DFT results

Within r2SCAN, Sc₈Zr (Fmm2) is found to have an average Bader volume of Sc of 21.5 Å^3 and an average Bader volume of Zr of 48.9 Å^3. Within r2SCAN, NbV2Rh (Ama2) is found to have a lightness in the CIE L*a*b* color space of 86, a color coordinate a* of -1, a b* value of 6 and a chroma (C*_ab) of 6. Within r2SCAN, Y₃Ga₃Al₂O₁₂ garnet is found to have an energy spacing of the two uppermost valence bands of 0.00 eV. La3IrBiO (P21/m) was studied in r2SCAN+rVV10 (remark: metallic, and in good metals electrons carry most of the heat), where its bulk modulus divided by modulus of rigidity equals 2.12, its compressional wave velocity equals 3.37 km/s, its transverse elastic wave velocity v_t equals 1.81 km/s, its Debye-averaged speed of sound equals 2.02 km/s, its Θ_D equals 195 K and its lower limit of lattice thermal conductivity equals 0.41 W/(m K). Within r2SCAN, KBaBiO4 (I4mm) is found to have a conduction-band effective mass of 0.73 mₑ. Within HSE06, PdZrF₆ (Fm3̄m) is found to have a computed E_g (direct) of 4.53 eV. Within r2SCAN+U+rVV10, Cs₂VCl₄ (I4/mmm) is found to have a heat of formation of -2.04 eV per atom. Within r2SCAN, YSeS (Immm) is found to have an energy spacing of the two uppermost valence bands of 0.05 eV.